First-principles data

Task: estimate the r²SCAN result for H_i defect in amorphous In-Al-Zn oxide, cation ratio In:Al:Zn = 3:1:2 (charge +1 (hydroxyl), O–In bond lengths 2.14, 2.21 and 2.57 Å, H to next O 1.47 Å) (remark: a learned potential made the glass; this method's wavenumbers just missed their lab check).
Answer: O-H stretching frequency in the harmonic approximation 2328 cm^-1, oxygen–hydrogen bond length 1.040 Å and Bader net charge on hydrogen 0.63 e

Q: What does r²SCAN give for H_i defect in amorphous In-Ga-Sn oxide, cation ratio In:Ga:Sn = 4:1:1 (charge state +1, H forms a hydroxyl on an O with one Ga (2.04 Å) and two In neighbours (2.33, 2.38 Å), nearest other O 1.7 Å from H) (remark: a learned potential made the glass; this method's wavenumbers just missed their lab check)?
A: The O-H stretching frequency in the harmonic approximation is 3018 cm^-1, the oxygen–hydrogen bond length is 1.001 Å and the Bader net charge on hydrogen is 0.62 e.

Q: What does r²SCAN give for amorphous SnO2 containing an H_i defect (charge state +1, H forms a hydroxyl on an O with two Sn neighbours (1.99, 2.06 Å), nearest other O 1.35 Å from H) (remark: a learned potential made the glass; this method's wavenumbers just missed their lab check)?
A: The O-H stretching frequency in the harmonic approximation is 1926 cm^-1, the oxygen–hydrogen bond length is 1.065 Å and the Bader net charge on hydrogen is 0.65 e.

Task: estimate the r²SCAN result for H_i defect in amorphous In-Si-Zn oxide, cation ratio In:Si:Zn = 3:1:2 (charge -1 (hydroxyl), O–In bond lengths 2.16, 2.17 and 2.42 Å, H to next O 1.48 Å) (remark: a learned potential made the glass; this method's wavenumbers just missed their lab check).
Answer: O-H stretching frequency in the harmonic approximation 2370 cm^-1, oxygen–hydrogen bond length 1.034 Å and Bader net charge on hydrogen 0.62 e